Si(110) with a single hydrogen atom chemisorbed on each first-layer silicon atom, etch step (*Si)(*SiH)2Si• + CCl4(g) → (*Si)(*SiH)2SiCl + CCl3(g) (the dangling bond taking Cl from CCl4), 1.25 nm² surface cell; r2SCAN+rVV10; zero-point correction to the adsorption energy before reaction 0.02 eV; zero-point correction to the reaction energy (from the separated reactants to the separated products) -0.01 eV
hydroxylated β-Ga2O3(010), with 5.8 terminal OH and 5.8 bridging OH per nm², reaction O-H* + SiH3(NiPr2) → O-SiH3* + HNiPr2 (first ligand exchange), 1.37 nm² cell; r2SCAN+rVV10; zero-point correction to the adsorption energy before reaction 0.01 eV
α-cristobalite SiO2(101) slab terminated by 4.9 single Si–OH groups per nm² of surface, etch step (*O)ZrF3 + H2O(g) → *OH + ZrF3(OH)(g) (H2O breaking the last Zr-O back bond; once the site has reacted with 2 HF; Zr in place of the reacting Si atom; the site also has a dative bond to *OH), 1.63 nm² surface cell; r2SCAN+rVV10; zero-point correction to the adsorption energy before reaction 0.13 eV; zero-point correction to the reaction energy (from the separated reactants to the separated products) -0.02 eV
otherwise H-terminated Ge(110), reaction Si2Cl6(g) → SiCl3* + SiCl3* (dissociative adsorption) at two bonded surface atoms (bare Ge and bare Ge), 1.36 nm² surface cell; r2SCAN+rVV10; zero-point correction to the adsorption energy before reaction 0.01 eV; zero-point correction to the reaction energy (from the separated reactants to the product) 0.04 eV
fluorinated ZnO(10-10) in the wurtzite structure, 11.9×10¹⁴ F/cm², ligand transfer F* + HfCl4 → Cl* + HfFCl3, which hands Cl to a top Zn atom (originally bonded to 4 F and 1 O), 1.34 nm² surface cell; r2SCAN+rVV10 (remark: the surface is metastable, as it has a lower form); zero-point correction to the adsorption energy before reaction 0.03 eV; zero-point correction to the reaction energy (from the separated reactants to the separated products) 0.00 eV